Compound & Symmetry & System & Method & Result \\
\hline
Nb-Ni-Cu-Al compound NbNiCuAl & No. 216 & - & r2SCAN meta-GGA & average DOS within approximately ±0.2 eV of the Fermi level 0.531 states/eV per atom; mean magnitude of the group velocity on the Fermi surface 3.951 10⁵ m/s \\
La-Au-Ag compound La2AuAg3 & No. 25 & at 4 GPa & r2SCAN meta-GGA & average DOS within approximately ±0.2 eV of the Fermi level 0.807 states/eV per atom \\
Hf3C2N & No. 139 & - & r2SCAN+rVV10+SOC & average DOS within approximately ±0.2 eV of the Fermi level 0.182 states/eV per atom \\
Nb2TaMo4 & R3m & - & r2SCAN meta-GGA & average DOS within approximately ±0.2 eV of the Fermi level 0.492 states/eV per atom \\
Al2SiO & I-42d & - & HSE06 hybrid DFT & average DOS within approximately ±0.2 eV of the Fermi level 0.028 states/eV per atom \\
Ti-Hf-Sn compound Ti2HfSn & No. 63 & - & r2SCAN meta-GGA & average DOS within approximately ±0.2 eV of the Fermi level 0.601 states/eV per atom \\
PtCaSiGe2 & No. 107 & - & AM05 & average DOS within approximately ±0.2 eV of the Fermi level 0.324 states/eV per atom \\
GaBiS2 & P2/c & - & DFT (PBEsol) & average DOS within approximately ±0.2 eV of the Fermi level 0.123 states/eV per atom \\
WNbSSe3 & No. 156 & at 8 GPa & optB88-vdW & average DOS within approximately ±0.2 eV of the Fermi level 0.473 states/eV per atom \\
Pt-Al-Pb compound PtAlPb & No. 216 & - & r2SCAN meta-GGA & average DOS within approximately ±0.2 eV of the Fermi level 0.309 states/eV per atom; mean magnitude of the group velocity on the Fermi surface 10.36 10⁵ m/s \\
Hf-Mg-Al compound HfMgAl2 & No. 123 & - & revTPSS & average DOS within approximately ±0.2 eV of the Fermi level 0.302 states/eV per atom; mean magnitude of the group velocity on the Fermi surface 7.165 10⁵ m/s \\
FePtNi & I4mm & +2.4% biaxial strain in the (110) plane, other dimensions held & SCAN & average DOS within approximately ±0.2 eV of the Fermi level 0.725 states/eV per atom; mean magnitude of the group velocity on the Fermi surface 4.453 10⁵ m/s; spin polarisation in the vicinity of the Fermi level -55.66 %; max. atomic spin moment ms 3.221 Bohr magnetons \\
Ge2C3 & No. 74 & - & DFT (PBEsol) & average DOS within approximately ±0.2 eV of the Fermi level 0.145 states/eV per atom \\
Hf-In-Al compound Hf3In3Al2 & No. 189 & - & r2SCAN meta-GGA & average DOS within approximately ±0.2 eV of the Fermi level 0.501 states/eV per atom \\
Y2AsTe & R3m & on the lattice of Sc2AsTe & SCAN+rVV10 & average DOS within approximately ±0.2 eV of the Fermi level 0.441 states/eV per atom; mean magnitude of the group velocity on the Fermi surface 4.391 10⁵ m/s \\
Sc-Ta-Al compound ScTa2Al4 & No. 139 & - & HSE06 hybrid DFT & average DOS within approximately ±0.2 eV of the Fermi level 0.272 states/eV per atom; arithmetic mean of the Voigt and Reuss shear moduli 93.31 GPa; Young's modulus E in the Hill approximation 226.8 GPa; c11 222.6 GPa; c12 101.7 GPa; c13 63.85 GPa \\
Nb-Pd compound NbPd2 & No. 139 & - & DFT (PBEsol) & average DOS within approximately ±0.2 eV of the Fermi level 0.707 states/eV per atom; mean magnitude of the group velocity on the Fermi surface 3.331 10⁵ m/s; direction-averaged ωp 4.330 eV; bare in-plane plasma frequency ωp,ab 4.249 eV; free-carrier plasma energy in the c direction 4.487 eV; (ρλ)_avg over directions 12.00 10⁻¹⁶ Ω m² \\
Hf-Ti-Zn-In compound HfTiZnIn & No. 99 & - & r2SCAN-L & average DOS within approximately ±0.2 eV of the Fermi level 0.989 states/eV per atom; mean magnitude of the group velocity on the Fermi surface 2.531 10⁵ m/s \\
Pt-Al compound Pt3Al & No. 221 & -2.25% uniaxial strain along [111], other dimensions held & r2SCAN+SOC & average DOS within approximately ±0.2 eV of the Fermi level 0.589 states/eV per atom; mean magnitude of the group velocity on the Fermi surface 3.740 10⁵ m/s; strain energy 10.15 meV/atom; tension-positive uniaxial stress -10.24 GPa \\
BaSrAg2As2 & P-3m1 & on the lattice of BaSrAg2P2 & LDA (VWN) & average DOS within approximately ±0.2 eV of the Fermi level 0.098 states/eV per atom \\
Mg-Rh-Zn-Ga compound MgRh2ZnGa2 & No. 164 & - & DFT-LDA & average DOS within approximately ±0.2 eV of the Fermi level 0.381 states/eV per atom \\
SnGe5 & P3m1 & at 1.5 GPa & DFT-LDA & average DOS within approximately ±0.2 eV of the Fermi level 0.054 states/eV per atom \\
ScZrO & P4/nmm & - & optB86b-vdW & average DOS within approximately ±0.2 eV of the Fermi level 0.682 states/eV per atom \\
Ba-Mg-In compound BaMgIn3 & No. 119 & - & r2SCAN+D3(BJ)-ATM+SOC & average DOS within approximately ±0.2 eV of the Fermi level 0.304 states/eV per atom \\